Calculated properties

When an N vacancy with added F near the interface of SiO2 on GaN(1-100) (0.5 Å into the GaN from interface 1) is calculated with DFT-r2SCAN (remark: one site in one model; includes a wider rearrangement of the stack; the carrier is trapped on other atoms nearby; not checked against measurements), the fluorine binding energy (> 0 if bound) relative to the interstitial 5.2 Å within GaN, EF at the CBM of GaN is 3.24 eV.
When the reaction O-Co(iPr-amd)* + NH3 → O-Co(NH2)* + HiPr-amd (co-reactant's ligand exchange; following O-H* + Co(iPr-amd)2 → O-Co(iPr-amd)* + HiPr-amd; the grafted Co is bonded to one O and one OH of the surface; iPr-amd = N,N'-diisopropylacetamidinato) on α-cristobalite SiO2(101) with 4.9 single silanols per nm² (1.63 nm² cell) is calculated with r2SCAN+rVV10 (remark: the reference surface isn't in its lowest form; the reference surface relaxed to a lower form), the d(H–N) at the TS (bond formed) is 1.26 Å, the d(Co–N) at the TS (bond formed) is 1.96 Å, the R(N-H) in the transition-state geometry, bond broken is 1.34 Å, the transition-state interatomic distance of the Co–N bond broken in the reaction, smaller of two values is 1.99 Å, the R(Co-N) in the transition-state geometry, longer of the two bonds broken is 2.80 Å and the lower bound on ν‡ (imaginary mode, absolute value) is 1069 1/cm.
When CH2CC adsorbed on Co/Si-terminated CoSi2(110) is calculated with r2SCAN+rVV10//rev-vdW-DF2 (remark: the same calculation in rev-vdW-DF2 missed its lab check), the E_form using CH4 gas and H2 gas as references is 4.38 eV.
When an N atom (in Cl2H3N2Si; bonded to 2 H and N; accepting an H bond from N, donating an H bond to N) of the adsorbed product of the step N-SiCl3* + N2H4 → N-SiCl2(NHNH2)* + HCl (earlier: SiCl4 binds at N-H and loses Cl as HCl) on Si3N4(0001) (β phase, NH2: 6.0 nm⁻², NH: 6.0 nm⁻²) (at a coverage of 0.67/nm²) is calculated with r2SCAN ΔSCF on r2SCAN+rVV10 geometries (remark: not checked against measurements; the product may have lower forms), the N 1s binding energy shift relative to N bonded to 2 H and N in gas-phase N2H4 is -1.47 eV, the initial-state N 1s CLS vs. N with 2 H and one N as nearest neighbors in N2H4 vapor is 0.10 eV and the relaxation contribution to the N 1s chemical shift, referenced to nitrogen bonded to 2 H and one N in the free N2H4 molecule is -1.57 eV.
We ran LAK on r2SCAN geometries on a Ga atom (with a share of the trapped electrons; neighbours O at 1.89, 1.91 and 1.96 Å; nearest metal Ga at 2.49 Å; 2.65 Å from the defect) at interstitial H (charge -1; as a hydroxyl; nearest metals In at 2.3 Å, Ga at 2.5 Å, Ga at 2.6 Å, Ga at 2.7 Å and Zn at 3.0 Å) in amorphous phase of In-Ga-Zn-O with 2:3:1 cation stoichiometry (remark: such values missed their lab check; a learned potential made the glass; metals trap two of the electrons, and in HSE06 such forms are almost never as stable as charge +1; includes a lasting rearrangement of the glass) and found that its ⁷¹Ga C_Q is -24.5 MHz and its quadrupolar asymmetry is 0.28.
When cation-anion co-doped Hf0.5Zr0.5O2 (Sc on 6.25% of metal sites, H on 3.12% of anion sites) in the antipolar orthorhombic Pbca phase (stress-free, Hf15Zr15Sc2O62H2 SQS supercell, one configuration) is calculated with DFT (LDA) (remark: not checked against measurements), the pseudocubic lattice parameter, shortest axis is 4.964 Å, the bpc (apc ≤ bpc ≤ cpc) is 5.019 Å and the longest pseudocubic lattice constant is 5.183 Å.
When the aqueous cleavage of the Ti-N bond of Ti(OH)3-NHTi(OH)3 (a cluster model of the oxidised surface of a nitride of Ti) by HF2⁻ with NH4⁺ (with 3 extra waters treated explicitly, 1 mol L⁻¹ preassembled etchant, metal first coordinates the incoming group) is calculated with ωB97M-V/SMD//B3LYP-D4 (remark: this method missed its lab check; includes the metal's uptake of water; the metal may hold too few waters; forms with a further bridge, which can be much lower, were left out), the ΔG of the reactant complex vs. separated reactants (25 °C) is -29.0 kJ/mol, the Gibbs free energy change at 25 °C from the separated reactants to transition state 1 (Ti-F bond-forming step) is -19.9 kJ/mol, the relative free energy ΔG of IM1 at 25 °C (bond still intact, new ligand other than water at the metal centre, separated reactants taken as zero) is -67.0 kJ/mol, the Gibbs energy of the Ti–F bond-forming transition state (TS2) at 25 °C measured from the reactants at infinite separation is -44.5 kJ/mol, the relative Gibbs energy ΔG of INT2 (bond uncleaved, incoming non-water group bound to the metal, 25 °C, separated reactants as zero) is -87.6 kJ/mol and the ΔGPC relative to isolated reactants (T = 25 °C) is -145.6 kJ/mol.
We ran PBEsol with spin–orbit coupling + Landauer transport on Cu at the Σ5 (310)[001] symmetric tilt grain boundary in bcc W (substituting for W, 1.26 solute atoms per nm²) (remark: the same calculation in r2SCAN missed its lab check on pure metals' clean boundaries; may not be converged) and found that its solute-induced increase in specific grain boundary resistance is 0.19 fΩ m², its RA is 1.43 fΩ m², its 1 − T̄ (T̄ = mean electron transmission probability) is 53.6 % and its ballistic Landauer conductance per unit area is 0.3745 ×10¹⁵ S/m².
We ran optB88-vdW//rev-vdW-DF2 on the reaction Ti(N(CH3)2)2Cl2* → Ti(CH3NCH2)(N(CH3)2)Cl2* + H* on Al-terminated γ-TiAl(110) precovered with 6.6 H per nm² (periodic surface cell of 1.37 square nanometres) (remark: the same calculation in rev-vdW-DF2 missed its lab check on clean surfaces' barriers; the layer rearranges into a lower form than its reference; the layer has a lower arrangement that the search missed; counts from the reactant's rearranged layer; the top may be too high, as its layer is in a higher form than the reactant's) and found that its energy barrier for the surface reaction from the adsorbed initial state is 1.71 eV.
When an ordered monolayer of the carboxylic acid C7H6O2 (R-COOH → RCOO* + ½ H2, R = phenyl) on unmodified rhenium (0001) (surface density 5.08 molecules per nm², 2 in each cell) is calculated with BEEF-vdW on rev-vdW-DF2 geometries (remark: this kind of calculation missed its lab check; such changes were mostly too negative), the overlayer-induced change in work function ΔW is -1.83 eV.
We ran r2SCAN ΔSCF on r2SCAN+rVV10 geometries on a surface Ti atom (bonded to H and 8 Si; level with the adsorbate-free surface's top heavy atom) beside intact adsorbed SiH3Cl on bare (001) surface of C54-TiSi2 (at a coverage of 0.64/nm²) (remark: its lab check passed, but had no case like this; the thin slab distorts; the surface is metastable, as it has a lower form; at best metastable, as a reacted form is lower) and found that its Ti 2p3/2 binding energy shift relative to the substrate peak is 0.59 eV, its initial-state contribution to the substrate-referenced titanium 2p3/2 binding-energy shift is 0.91 eV and its final-state (screening) contribution to the Ti 2p3/2 binding energy shift from the substrate line is -0.32 eV.
We ran DFT-r2SCAN on a Ga atom (bonded to 4 O; 3.43 Å from the defect) at an O vacancy holding one H (charge -1; as H on metal; the missing O was bonded to 2 In and 2 Ga; nearest metals In at 1.8 Å, Ga at 2.0 Å, In at 2.1 Å, Ga at 2.5 Å and Ga at 3.7 Å) in a-InGaO (In:Ga = 1:2) (remark: not checked against measurements; a learned potential made the glass; metals trap two of the electrons, and in HSE06 such forms are almost never as stable as charge +1; without the cell's charged background, about 0.2 eV higher per unit of positive charge; with the core hole its sign may differ) and found that its initial-state contribution to the Ga 1s binding energy shift from the average over Ga atoms in the defect-free film is 0.13 eV and its ΔEB(Ga 1s, initial state) with respect to the same site in the defect-free cell is -0.05 eV.